{"compound": "CdSnZn2O4", "space_group": "Pm", "system": "neutral Zn vacancy (site 1 of 2), 32-atom cell, from the pure elements", "method": "rVV10", "remark": "doubtful: a label or description may not fit the structure that was computed", "formation energy [eV]": 3.72}
{"compound": "CrAg8", "space_group": "I4/mmm", "system": "(001) facet, 4.1 Å film", "method": "HSE06", "remark": "doubtful", "density of states within about 0.2 eV of the Fermi level [states/eV per atom]": 0.364, "spin polarisation near the Fermi level [%]": -10.22}
{"compound": "Ti5RhSb2", "space_group": "I4/mcm", "system": "(101) facet, 11.5 Å film", "method": "vdW-DF3-opt2", "work function [eV]": 4.08}
{"compound": "Ga7P3As3Sb", "space_group": "Cm", "system": "neutral antisite P on the As sublattice (site 2 of 3), 42-atom cell", "method": "PBEsol", "remark": "doubtful: it relaxed to a cell whose proportions differ from the given one's by over 8%", "calculated gap between filled and empty levels [eV]": 0.000}
{"compound": "tetragonal tungsten(VI) oxide", "space_group": "P4/nmm", "measured": "WO3 (P21/c): bulk modulus = 27 GPa", "method": "r2SCAN", "remark": "doubtful: two programs disagree under PBEsol", "bulk modulus [GPa]": 177}
{"compound": "niobium metal (Nb)", "space_group": "Cccm", "system": "(001) facet, 21.6 Å film", "measured": "Nb (Im-3m): mean surface energy = 2.1 J/m² (high temperature, near melting point)", "method": "PBEsol", "surface energy [J/m²]": 2.04}
{"compound": "CrGa2AlO6", "space_group": "R3", "system": "neutral missing Ga atom (site 2 of 2), 40-atom cell", "method": "PBEsol+U", "net spin moment of the cell [μB]": 8.999, "largest spin moment on one atom [μB]": 2.594}
{"compound": "TiRu2NiAl2", "space_group": "P4mm", "system": "Sn-for-Al substitution (next to 5 Al, 4 Ni, 4 Ru and 1 Ti), 1 in 8", "method": "r²SCAN+SOC", "density of states within about 0.4 eV of the Fermi level [states/eV per atom]": 0.372}
{"compound": "PtCoO2 delafossite", "system": "P-for-Co substitution, 1 in 7", "method": "LDA", "density of states within about 0.4 eV of the Fermi level [states/eV per atom]": 0.512, "spin polarisation near the Fermi level [%]": 4.81, "net spin moment of the cell [μB]": 0.486, "largest spin moment on one atom [μB]": 0.064}
{"compound": "Y3AsS2", "space_group": "P-3m1", "system": "(11-20) facet, 3.9 Å film", "method": "HSE12", "work function [eV]": 2.66}
{"compound": "YSc4", "space_group": "I4/m", "system": "(110) surface, 10.4 Å film", "method": "TM", "work function [eV]": 3.13}
{"compound": "Ta4V2C3", "space_group": "P3m1", "system": "neutral native Ta interstitial, 36-atom cell", "method": "HSE06", "density of states within about 0.4 eV of the Fermi level [states/eV per atom]": 0.327}
{"compound": "Sc3Cu4Si2", "space_group": "P-62m", "system": "(10-10) facet, 11.0 Å film", "method": "HSE06", "work function [eV]": 3.54}
{"compound": "CuZn3Ga", "space_group": "Cmcm", "system": "(010) facet, 23.0 Å film", "method": "PBEsol", "surface energy [J/m²]": 1.13}
{"compound": "ordered Mg0.5Zn0.5Te", "space_group": "Pnma", "system": "neutral missing Zn atom, 32-atom cell, from the pure elements", "method": "PET-OMat-S+D3(BJ) (machine-learned potential)", "formation energy [eV]": 2.02}
{"compound": "NiAg2Cu4", "space_group": "R3m", "system": "(11-20) facet, 5.3 Å film", "method": "HSE06", "net magnetic moment [μB per atom]": 0.14}
{"compound": "magnesium acetylide (MgC2)", "space_group": "P4_2/mnm", "system": "(110) facet, 11.1 Å film", "method": "HSE06", "surface energy [J/m²]": 0.74}
{"compound": "TiCoAl2", "space_group": "R3m", "system": "(11-20) facet, 5.7 Å film", "method": "PBEsol", "surface energy [J/m²]": 1.52}
{"compound": "FeRh2Ge", "space_group": "I4/mmm", "system": "(100) facet, 5.9 Å film", "method": "HSE06", "work function [eV]": 4.48}
{"compound": "Ga6Te5Se", "space_group": "Cm", "method": "rVV10", "hole mass (harmonic mean over directions) [m_e]": 0.176, "shear modulus (Hill average) [GPa]": 15.28, "Young's modulus (Hill average) [GPa]": 38.31, "Poisson's ratio (Hill average)": 0.254}
{"compound": "ordered Mg0.5Cd0.5Se", "space_group": "P-4m2", "method": "PBEsol", "volume [Å³ per atom]": 27.1}
{"compound": "sodium hexafluoroferrate(III) (Na3FeF6)", "space_group": "P2_1/c", "system": "neutral H at an interstitial site, 40-atom cell", "method": "HSE06", "calculated widest gap near the Fermi level [eV]": 2.058, "calculated gap between filled and empty levels [eV]": 0.632, "net spin moment of the cell [μB]": 19, "largest spin moment on one atom [μB]": 4.266}
{"compound": "Sc5ZrP6", "space_group": "C2/m", "method": "HSE06", "calculated band gap [eV]": 0.00}
{"compound": "TiTa", "space_group": "P4/nmm", "system": "(001) facet, 19.3 Å film", "method": "r²SCAN+rVV10", "density of states within about 0.2 eV of the Fermi level [states/eV per atom]": 1.590}